β-AlH3 by r²SCAN -> nearest-neighbour Al–H distance 1.71 Å
Cs2 Cu1 F12 Fe3 [P-1, triclinic] by r²SCAN+U -> nearest-neighbour Cu–F distance 1.89 Å, nearest-neighbour Fe–F distance 1.90 Å, nearest-neighbour Cs–F distance 3.06 Å
As1 Co1 H1 O5 Sr1 [P212121, orthorhombic] by r²SCAN+U -> nearest-neighbour H–O distance 0.97 Å, nearest-neighbour As–O distance 1.69 Å, nearest-neighbour Co–O distance 1.97 Å, nearest-neighbour Sr–O distance 2.48 Å
Ni5GaP [P4/mmm] by r²SCAN -> nearest-neighbour Ni–P distance 2.21 Å, nearest-neighbour Ni–Ga distance 2.52 Å, nearest-neighbour spacing d(Ni–Ni) 2.52 Å